Simulation summary

Within rev-vdW-DF2, the reaction Ni(CH2CHCH2)(Cp)* → Ni(cyclo[CCHCHCHCH])(CH2CHCH2)* + H* on Al/Ni-terminated NiAl(110) precovered with 4.3 C2H5 per nm² (slab cell with a surface area of 0.94 nm²) (remark: this method missed its lab check on clean surfaces' barriers; the layer rearranges into a higher form than its reference, and a lower one may exist) is found to have a forward activation barrier from the adsorbed reactant of 1.11 eV, a transition-state energy relative to the gas-phase reactant of 0.73 eV and a ΔΔE_TS (covered − clean, each vs. gas phase) of 0.54 eV.
Within r²SCAN+rVV10//rev-vdW-DF2, the loss of one Cl atom from adsorbed RuCl₂(CO)₃ to the Ru(0001) surface, leaving RuCl(CO)₃* and Cl*, at a NH precoverage of 7.9 per nm² (slab cell with a surface area of 1.02 nm²) (remark: the same calculation in rev-vdW-DF2 missed its lab check on clean surfaces' barriers; the layer rearranges into a higher form than its reference, and a lower one may exist; the barrier may be too high, as the path starts above the reactants' lowest state) is found to have a forward activation barrier from the adsorbed reactant of 0.77 eV.
the loss of one H atom from adsorbed HCOOH to the Rh(211) surface, leaving COOH* and H*, at a CH₂CHCH₂ precoverage of 2.8 per nm² (slab cell with a surface area of 1.07 nm²) was studied in rev-vdW-DF2 (remark: this method missed its lab check on clean surfaces' barriers; the layer rearranges into a higher form than its reference, and a lower one may exist), where its forward activation barrier from the adsorbed reactant equals 0.28 eV, its E_TS − E(separately adsorbed products) equals 0.93 eV and its ΔΔE_TS (covered − clean, each vs. gas phase) equals 0.54 eV.
the reaction AlCl3F* → AlCl2F* + Cl* on Al/Ru-terminated RuAl(110) was studied in r²SCAN+rVV10//rev-vdW-DF2 (remark: the same calculation in rev-vdW-DF2 missed its lab check; the slab's lower magnetic state isn't used), where its forward activation barrier from the adsorbed reactant equals 0.14 eV.
N₂H₄* → 2 NH₂* on C₆H₆-precovered Mo(110) (1.7 C₆H₆/nm²) (slab cell with a surface area of 1.75 nm²) was studied in r²SCAN+rVV10//rev-vdW-DF2 (remark: the same calculation in rev-vdW-DF2 missed its lab check on clean surfaces' barriers), where its forward activation barrier from the adsorbed reactant equals 0.29 eV and its E_TS − E(separately adsorbed products) equals 3.33 eV.
the reaction CH₃OH* → CH₃* + OH* on Ir(211) precovered with 1.6 acac per nm² (1.82 nm² cell, acac: acetylacetonate) was studied in rev-vdW-DF2 (remark: this method missed its lab check on clean surfaces' barriers; the layer has a lower arrangement that the search missed; the barrier may be too high, as the path starts above the reactants' lowest state; the search may have missed a lower arrangement of the layer), where its forward activation barrier from the adsorbed reactant equals 1.79 eV, its E_TS − E(separately adsorbed products) equals 2.58 eV and its transition-state energy relative to the gas-phase reactant equals 0.70 eV.
the reaction SiH3CH3* → SiH2CH3* + H* on Si-terminated tetragonal MoSi2(112) precovered with 3.6 (Cp) per nm² (1.65 nm² cell) was studied in r²SCAN+rVV10//rev-vdW-DF2 (remark: the same calculation in rev-vdW-DF2 missed its lab check on clean surfaces' barriers; the layer rearranges into a higher form than its reference, and a lower one may exist; the search may have missed a lower arrangement of the layer), where its forward activation barrier from the adsorbed reactant equals 1.04 eV, its E_TS − E(separately adsorbed products) equals 1.29 eV and its transition-state energy relative to the gas-phase reactant equals 0.73 eV.
the reaction Al(dmap)Cl* → AlCl* + dmap* on Al-terminated Ni2Al3(10-11) (dmap: 1-dimethylamino-2-propoxide) was studied in rev-vdW-DF2 (remark: this method missed its lab check; DFT didn't follow the whole path), where its forward activation barrier from the adsorbed reactant equals 1.23 eV.
Within r²SCAN+rVV10//rev-vdW-DF2, the elementary step Co(CH₂CHCH₂)(CO)* → Co(CH₂CHCH₂)* + CO* on CoSi₂(110) with mixed Co/Si termination (remark: the same calculation in rev-vdW-DF2 missed its lab check) is found to have a forward activation barrier from the adsorbed reactant of 0.28 eV.
Within optB88-vdW//rev-vdW-DF2, the copper–ligand dissociation step Cu(CH₃N(CH₃)CH₂C(CH₃)O)* → Cu* + CH₃N(CH₃)CH₂C(CH₃)O* on the Al/Cu-terminated θ-CuAl₂(101) slab (remark: the same calculation in rev-vdW-DF2 missed its lab check; the saddle has no imaginary mode on a rigid slab; the barrier may be too low, as DFT didn't follow the whole path; an earlier saddle may be higher) is found to have a forward activation barrier from the adsorbed reactant of 0.49 eV.
SiH₂I₂* → SiHI₂* + H* on CoSi(100) (Co/Si-terminated) with 2.6 nm⁻² of preadsorbed acetylacetonate (1.56 nm² cell, acac: acetylacetonate) was studied in RPBE//rev-vdW-DF2 (remark: it may split as it lands; the reactant is unbound in this method, so this means little), where its forward activation barrier from the adsorbed reactant equals 0.17 eV.
Within rev-vdW-DF2, the reaction Si2Cl6* → 2 SiCl3* on Si/Ti-terminated C54-TiSi2(131) (axes a < b < c) (remark: this method missed its lab check; the path may rise further; only an estimate, as no saddle converged) is found to have a forward activation barrier from the adsorbed reactant of 0.39 eV and a transition-state energy relative to the gas-phase reactant of -0.78 eV.
the reaction Hf(N(CH3)2)Cp(NH)* → Hf(N(CH3)2)CpN* + H* on Hf/N-terminated HfN(100) was studied in rev-vdW-DF2 (remark: this method missed its lab check; the barrier may be too low, as DFT didn't follow the whole path), where its forward activation barrier from the adsorbed reactant equals 1.58 eV.